InGaB₂As₃Sb (Cm, No. 8) by DFT-r2SCAN => lowest Γ-point phonon frequency excluding acoustic modes (imaginary reported as negative) 40.48 1/cm
strontium tin oxide (Cmcm, No. 63), uniaxial strain ε = -1.6% along [100] by DFT-r2SCAN => lowest Γ-point phonon frequency excluding acoustic modes (imaginary reported as negative) 94.74 1/cm, ⟨ε∞⟩ 3.908, n_avg (long-wavelength limit, mean over directions) 1.977
MgCdSi₂P₄ (I4̄, No. 82), +2.4% equibiaxial strain in (001), other strain components zero by DFT-PBEsol => lowest Γ-point phonon frequency excluding acoustic modes (imaginary reported as negative) 87.42 1/cm
chalcopyrite CuTlSe₂ by DFT (LDA) => lowest Γ-point phonon frequency excluding acoustic modes (imaginary reported as negative) 41.11 1/cm
AlSiCN (P3m1), -2.4% biaxial strain in the (0001) plane by DFT (LDA) => lowest Γ-point phonon frequency excluding acoustic modes (imaginary reported as negative) 241.2 1/cm, ⟨ε∞⟩ 5.683, n_avg (long-wavelength limit, mean over directions) 2.384, Δn (ne − no) 0.030
V4SiS8 (F-43m) by DFT-r2SCAN (remark: doubtful) => lowest Γ-point phonon frequency excluding acoustic modes (imaginary reported as negative) -660.1 1/cm
Sr2ZrSnO6 (Pm) by SevenNet-0 (machine-learned potential) => lowest Γ-point phonon frequency excluding acoustic modes (imaginary reported as negative) 53.16 1/cm
LaRh₂Zn₃ (P6/mmm, No. 191) by DFT-HSE06 => lowest Γ-point phonon frequency excluding acoustic modes (imaginary reported as negative) 88.46 1/cm
CoNi₅ (Cmmm, No. 65) by EAM (force field) => lowest Γ-point phonon frequency excluding acoustic modes (imaginary reported as negative) 186.0 1/cm
HfSeTe (P3m1, No. 156), (0001) biaxial strain, ε = +2% by r2SCAN+D3(BJ) => lowest Γ-point phonon frequency excluding acoustic modes (imaginary reported as negative) 91.20 1/cm
Ru2NiAl3 (P4/mmm) by DFT-r2SCAN => lowest Γ-point phonon frequency excluding acoustic modes (imaginary reported as negative) 127.2 1/cm
VPd (Pmma, No. 51) by DFT-r2SCAN => lowest Γ-point phonon frequency excluding acoustic modes (imaginary reported as negative) 53.34 1/cm
ZrTe (Pnma), on the lattice of TiTe by DFT-r2SCAN => lowest Γ-point phonon frequency excluding acoustic modes (imaginary reported as negative) 71.17 1/cm
K2ZnGeO4 (I-4) by r2SCAN+D3(BJ) => lowest Γ-point phonon frequency excluding acoustic modes (imaginary reported as negative) 111.2 1/cm, ⟨ε∞⟩ 2.962, n_avg (long-wavelength limit, mean over directions) 1.721, Δn (ne − no) -0.032
Hg₄SeTe₃ (Amm2, No. 38) by DFT-r2SCAN (remark: metallic, and in good metals electrons carry most of the heat; the lattice part leaves out scattering by electrons, so may be too high) => lowest Γ-point phonon frequency excluding acoustic modes (imaginary reported as negative) 11.24 1/cm, average κL at 300 K 0.622 W/(m·K), average κL at 300 K (isotopically pure) 0.623 W/(m·K)
SrTi2C2 (I4/mmm), on the lattice of SrMn2C2 by DFT-HSE06 => lowest Γ-point phonon frequency excluding acoustic modes (imaginary reported as negative) 102.1 1/cm
Ir₂AgAuSn₈ (I4/mmm, No. 139), shear strain of +2.25% between the [001] and [100] directions by DFT-r2SCAN => lowest Γ-point phonon frequency excluding acoustic modes (imaginary reported as negative) 55.04 1/cm
MgGa₂SnN₄ (I4̄2m, No. 121) by r2SCAN+D3(BJ)-ATM => lowest Γ-point phonon frequency excluding acoustic modes (imaginary reported as negative) 176.8 1/cm, ⟨ε∞⟩ 5.690, n_avg (long-wavelength limit, mean over directions) 2.385
AuAg2 (C2/m), -2.25% biaxial strain in the (001) plane by DFT-PBEsol => lowest Γ-point phonon frequency excluding acoustic modes (imaginary reported as negative) 50.79 1/cm
CsBiSeTe (R3m) by DFT-PBEsol => lowest Γ-point phonon frequency excluding acoustic modes (imaginary reported as negative) 44.44 1/cm, average κL at 300 K 1.326 W/(m·K), in-plane (⊥ c) lattice thermal conductivity at 300 K 1.391 W/(m·K), lattice thermal conductivity in the c direction at 300 K 1.194 W/(m·K), average κL at 300 K (isotopically pure) 1.327 W/(m·K)
RaAu2Br6 (Immm), on the lattice of RaAu2Cl6 by DFT-r2SCAN => lowest Γ-point phonon frequency excluding acoustic modes (imaginary reported as negative) -35.07 1/cm
Cu₂Sc₂SeSTe₂ (C2, No. 5) by DFT-r2SCAN => lowest Γ-point phonon frequency excluding acoustic modes (imaginary reported as negative) 55.07 1/cm
KTlI₂ (R3m, No. 160), uniaxial strain ε = +1.5% along [112̄0] by WC => lowest Γ-point phonon frequency excluding acoustic modes (imaginary reported as negative) 46.41 1/cm
AgGaGeSe4 (I-4) by PET-OMat-S (machine-learned potential) => lowest Γ-point phonon frequency excluding acoustic modes (imaginary reported as negative) 46.02 1/cm